optB88-vdW//rev-vdW-DF2 predicts that CH$_3$ on acac-precovered Ru(0001) (2.5 acac/nm²) (1.59 nm² cell, acac: acetylacetonate) (remark: the same calculation in rev-vdW-DF2 missed its lab check on clean surfaces) has an adsorption energy (negative if bound) of -2.30 eV.